Calculated properties

PBEsol gives Y2InN [R-3m] a density of states within about 0.4 eV of the Fermi level of 0.581 states/eV per atom.
rVV10 predicts that a sheet of tetragonal antiperovskite Li2HOCl (3 layers) (remark: doubtful) has a work function of 8.57 eV.
r²SCAN+D4 predicts that a neutral S vacancy (site 2 of 2) in Zn7S4Se3 [R3] (28-atom cell, from the pure elements) has a defect formation energy of 4.23 eV.
HSE06 gives Ta_Ti in Ti3Ni2Au3 [No. 189] (1 in 9) (remark: doubtful: the average over energy may be far from the value at the Fermi level itself, and can even change the other way) a density of states within about 0.4 eV of the Fermi level of 0.459 states/eV per atom.
PBEsol predicts that Sn_Sb in Ca3NSb [No. 194] (1 in 6) (remark: doubtful) has a net spin moment of the cell of 0.106 μB and a largest spin moment on one atom of 0.012 μB.
r2SCAN gives the (100) surface of Nb6WPd [I4/mmm] (4.6 Å film) a mean distance to the nearest neighbour of 2.658 Å, a distance between the film's outermost nuclei of 2.357 Å and a shortest distance between two atoms of 2.549 Å.
r2SCAN predicts that neutral Va_Rh in Ta4Rh3 [No. 191] (28-atom cell) has a density of states within about 0.4 eV of the Fermi level of 0.743 states/eV per atom.
HSE06 predicts that Ba4BiTeO [No. 63] has a density of states within about 0.4 eV of the Fermi level of 0.586 states/eV per atom.
MACE-MPA-0 (machine-learned potential) predicts that BaAgCrTe3 [No. 11] has a volume of 30.0 Å³/atom.
PBEsol predicts that Se_O (next to 2 Ba and 4 Sr) in BaSr4O5 [No. 12] (4% Se) has a computed widest gap near the Fermi level of 2.663 eV and a computed gap between filled and empty levels of 2.663 eV.
r²SCAN+SOC predicts that the RhAl8 (110) surface [No. 139] (11.9 Å film) has a density of states within about 0.2 eV of the Fermi level of 0.488 states/eV per atom.
r2SCAN gives Ca3MgN [No. 221] a density of states within about 0.4 eV of the Fermi level of 0.631 states/eV per atom.
PBEsol gives neutral Va_Ba (18-fold site) in Ba3Hg10In [No. 12] (28-atom cell, from the pure elements) a defect formation energy of 2.64 eV.
Hartree-Fock predicts that InAl7As8 [R3m] has a computed widest gap near the Fermi level of 6.943 eV and a computed gap between filled and empty levels of 6.943 eV.
AM05 predicts that neutral Va_Al in Hf6RuAl2 [No. 189] (27-atom cell, from the pure elements) (remark: doubtful: it includes the strain energy of another functional's geometry) has a defect formation energy of 3.22 eV.
PBEsol gives neutral P_i in In2BPAs2 [No. 44] (30-atom cell) a density of states within about 0.4 eV of the Fermi level of 0.137 states/eV per atom.
HSE06 gives Se_As (next to 2 Al and 2 Ga) in Ga3AlAs4 [No. 115] (1 in 16) (remark: doubtful: it includes the strain energy of another functional's geometry) a substitution energy of 0.78 eV.
r2SCAN gives FeCo2Al3 [No. 123] an energy of formation of -0.41 eV/atom.
r2SCAN predicts that Mg_Zr in BaZrO3 (barium zirconium oxide) [No. 140] (1 in 8) (remark: doubtful) has a net spin moment of the cell of 2 μB.
PBEsol gives W2ReMoSn2 [No. 63] a bulk modulus of 169 GPa.
r2SCAN predicts that the Ga3P2As (001) surface [No. 12] (10.0 Å film) has a work function of 4.50 eV.
HSE06 predicts that Cd_V in MgV2O5 [No. 63] (8.33% Cd) (remark: doubtful) has a computed widest gap near the Fermi level of 1.128 eV.
rSCAN predicts that In substituting for Cd in SrCd2As2 [P-3m1] (1 in 12) (remark: doubtful: it includes the strain energy of another functional's geometry) has a substitution energy of 0.67 eV.
HSE06 gives the (010) surface of SrAgVTe3 [P21/m] (4.2 Å film) (remark: doubtful) an electron affinity of 4.32 eV.
PBEsol predicts that a (100) film of NbIr2Cu (about 8 Å thick ({110} on the underlying tetragonal axes)) has a computed band gap of 0.00 eV.
r2SCAN gives a neutral Mn-on-Au antisite (site 1 of 4) in Mn2Au9Ag [P4/mmm] (24-atom cell) (remark: not the ground state) a mean outward shift of the defect site's first shell of neighbours of -0.021 Å and a largest shift of a host atom of 0.036 Å.
BEEF-vdW gives the La2Fe2Al2C (010) surface [No. 12] (10.5 Å film) a work function of 3.75 eV.
HSE06 predicts that the Y4CuZn2Ga (11-20) surface [No. 166] (7.4 Å film) has a density of states within about 0.2 eV of the Fermi level of 0.657 states/eV per atom.
r2SCAN predicts that Nb substituting for Mo (next to 8 Mo and 4 Ni) in Mo9PtNiCu [P4mm] (1 in 36) has a lattice constant a of 3.900 Å, a lattice constant c of 11.66 Å, a mean distance from the doped site to its 12 nearest neighbours of 2.765 Å and a change in volume per atom of 0.337 %.
HSE06 predicts that Ti3NbC2N2 [No. 65] has a density of states within about 0.4 eV of the Fermi level of 0.294 states/eV per atom.
PBEsol predicts that Ti_Ta in TaW4Mo [No. 11] (1 in 4) has a substitution energy of -0.14 eV.
rVV10 gives ReCl2Br2 [No. 71] a largest spin moment on one atom of 0.850 μB.